DFT results

## rhombohedral Pd3S2 (10-11) [R32, no. 155], 13.1 Å film
TM results
work function: 4.83 eV